Computed values

According to optB88-vdW//r2SCAN+rVV10, MoO2Cl2 adsorbed on a full inhibitor layer of isopropanol (bound by iPrOH → C3H7O* + ½ H2; 3.9 per nm²) on bare Mo(110) (1.54 nm² cell) (remark: not checked against measurements) has a molecular adsorption energy, E(surface + molecule) − E(surface) − E(molecule) of -1.06 eV.
At the B2GP-PLYP-D3(BJ)//ωB97X-D3(BJ) level, the reaction NH2F(g) + e⁻ → NHF⁻(g, weakly bound fragment complex) + H(g) (remark: not checked against measurements) shows a thermochemical reaction threshold ΔE(0 K) of 2.39 eV.
At the r2SCAN+rVV10//rev-vdW-DF2 level, the reaction HCN* → CN* + H* on Si-terminated tetragonal WSi2(112) (remark: the same calculation in rev-vdW-DF2 missed its lab check; the surface itself rearranges) shows an activation energy (Ea) relative to the adsorbed reactant state of 1.39 eV.
At the PBE0-D3(BJ) level, the gas-phase reaction Al(CH3CH(CH2)CH3)2(dmap) → AlH(CH3CH(CH2)CH3)(dmap) + CH3C(CH2)CH3 (dmap: 1-dimethylamino-2-propoxide) (remark: the same calculation in ωB97M-V missed its lab check on main-group barriers) shows an activation enthalpy at 298 K (one step) of 165.8 kJ/mol and an activation entropy at 298 K and 1 bar (one step) of -10 J/(mol K).